DFT results

- HCOOH* dissociating to CHOH* + O* on Ru(10-15) at 2.4 Me-amd/nm², 1.69 nm² cell, Me-amd: N,N'-dimethylacetamidinate: harmonic transition-state theory on rev-vdW-DF2 (remark: this method missed its lab check on clean surfaces' barriers; any barrier to entering the layer is left out) log10(s_r) at 300 °C, with s_r the reactive sticking coefficient without blocking by the layer -2.4
- dissociation of adsorbed Si2H6 into adsorbed SiH3SiH2 and H on the Cl-covered, Si-terminated NbSi2(10-12) surface (9.1 Cl nm⁻²), 1.53 nm² cell: harmonic transition-state theory on optB88-vdW//rev-vdW-DF2 (remark: the same calculation in rev-vdW-DF2 missed its lab check on clean surfaces' barriers; the layer has a lower arrangement that the search missed; the surface itself rearranges; counts from the reactant's rearranged layer; the top may be too high, as its layer is in a higher form than the reactant's; the search may have missed a lower arrangement of the layer; may include a further rebuilding of the surface; the barrier may be far too high, as the top wasn't joined to the reactant; getting through the layer probably has a higher barrier; no saddle, as the path falls straight to the products) log10(s_r) at 300 °C, with s_r the reactive sticking coefficient without blocking by the layer -11.1
- elementary step HCOOH* → COOH* + H* on CO-covered Ir(111) with 7.8 preadsorbed CO per nm², 1.03 nm² cell: harmonic transition-state theory on optB88-vdW//rev-vdW-DF2 (remark: the same calculation in rev-vdW-DF2 missed its lab check on clean surfaces' barriers; the layer rearranges into a higher form than its reference, and a lower one may exist; any barrier to entering the layer is left out; the saddle is mainly another motion than the bond's breaking) log10(s_r) at 300 °C, with s_r the reactive sticking coefficient without blocking by the layer -6.8
- reaction Mo(CH2CHCH2)Cp(CO)2* → Mo(CH2CCH2)Cp(CO)2* + H* on Mo(321) precovered with 10.8 H per nm², 1.67 nm² cell: harmonic transition-state theory on r²SCAN+rVV10//rev-vdW-DF2 (remark: the same calculation in rev-vdW-DF2 missed its lab check on clean surfaces' barriers; the barrier may be too low, as DFT didn't follow the whole path; may be too fast, as any rise to the separated fragments isn't counted) log10(s_r) at 300 °C, with s_r the reactive sticking coefficient without blocking by the layer 0.0
- reaction Si2Cl6* → 2 SiCl3* on Ni-terminated δ-Ni2Si(100) (axes b < a < c) precovered with 3.8 Cl per nm², 1.05 nm² cell: harmonic transition-state theory on rev-vdW-DF2 (remark: this method missed its lab check on clean surfaces' barriers; the barrier may be too high, as the path starts above the reactants' lowest state; the surface itself rearranges; the layer rearranges into a higher form than its reference, and a lower one may exist; any barrier to entering the layer is left out; only an estimate, as no saddle converged; may be too fast, as any rise to the separated fragments isn't counted) log10(s_r) at 300 °C, with s_r the reactive sticking coefficient without blocking by the layer -0.3
- MoCl4(ads) → MoCl3(ads) + Cl(ads) on tetragonal MoSi2(112) (Si termination, Si precoverage 16.9 nm⁻²), 1.24 nm² cell: harmonic transition-state theory on rev-vdW-DF2 (remark: this method missed its lab check on clean surfaces' barriers; the layer has a lower arrangement that the search missed; the surface itself rearranges; counts from the reactant's rearranged layer; the barrier may be too low, as DFT didn't follow the whole path; may be too fast, as any rise to the separated fragments isn't counted) log10 of the reactive sticking coefficient at 300 °C 0.0
- elementary step Ti(CH3)Cl3* → Ti(CH3)Cl2* + Cl* on Al3Ti(110) (Al termination) with CH3CH(CH2)CH3 pre-adsorbed at 3.6 per nm², 1.4 nm² cell: harmonic transition-state theory on RPBE//rev-vdW-DF2 (remark: the barrier may be too high, as the path starts above the reactants' lowest state; DFT didn't follow the whole path; may be too fast, as any rise to the separated fragments isn't counted) log10(s_r) at 300 °C, with s_r the reactive sticking coefficient without blocking by the layer -27.4
- reaction Ru(tmm)(CO)3* → Ru(tmm)(CO)2* + CO* on Al-terminated RuAl(100) precovered with 3.1 CH3CH(CH2)CH3 per nm², 1.61 nm² cell, tmm: trimethylenemethane: harmonic transition-state theory on r²SCAN+rVV10//rev-vdW-DF2 (remark: the same calculation in rev-vdW-DF2 missed its lab check on clean surfaces' barriers; any barrier to entering the layer is left out; may be too fast, as any rise to the separated fragments isn't counted) log10(s_r) at 300 °C, with s_r the reactive sticking coefficient without blocking by the layer -0.5
- the reaction SiH3N(CH3)2* → N(CH3)2* + SiH3* on Si-terminated CoSi2(111) precovered with 6.3 CH2CHCH2 per nm², 1.12 nm² cell: harmonic transition-state theory on optB88-vdW//rev-vdW-DF2 (remark: the same calculation in rev-vdW-DF2 missed its lab check on clean surfaces' barriers; the barrier may be too high, as the path starts above the reactants' lowest state; the surface itself rearranges; the layer rearranges into a higher form than its reference, and a lower one may exist; the search may have missed a lower arrangement of the layer; the barrier may be too low, as DFT didn't follow the whole path; a lower path may have been missed; may be too fast, as any rise to the separated fragments isn't counted) log10(s_r) at 300 °C, with s_r the reactive sticking coefficient without blocking by the layer -64.7
- the reaction Rh(C2H4)2(acac)* → Rh(C2H4)2* + acac* on Rh(111) precovered with 10.2 H per nm², 1.57 nm² cell, acac: acetylacetonate: harmonic transition-state theory on optB88-vdW//rev-vdW-DF2 (remark: the same calculation in rev-vdW-DF2 missed its lab check on clean surfaces' barriers; any barrier to entering the layer is left out; may be too fast, as any rise to the separated fragments isn't counted) log10(s_r) at 300 °C, with s_r the reactive sticking coefficient without blocking by the layer 0.0
- elementary step SiH3N(CH3)2(ads) → SiH2N(CH3)2(ads) + H(ads) on CsCl-structured RuSi(110) terminated by both Ru and Si, at CO precoverage of 6.2 nm⁻², 0.97 nm² cell: harmonic transition-state theory on optB88-vdW//rev-vdW-DF2 (remark: the same calculation in rev-vdW-DF2 missed its lab check on clean surfaces' barriers; the surface itself rearranges; may be too fast, as any rise to the separated fragments isn't counted) log10(s_r) at 300 °C, with s_r the reactive sticking coefficient without blocking by the layer -0.2
- reaction Ni(CH2CHCH2)(Cp)* → Ni(CH2CHCH)(Cp)* + H* on Si-terminated NiSi2(111) precovered with 5.2 I per nm², 1.15 nm² cell: harmonic transition-state theory on RPBE//rev-vdW-DF2 (remark: the barrier may be too high, as the path starts above the reactants' lowest state; the barrier may be too low, as DFT didn't follow the whole path; any barrier to entering the layer is left out; may be too fast, as any rise to the separated fragments isn't counted) log10(s_r) at 300 °C, with s_r the reactive sticking coefficient without blocking by the layer -21.9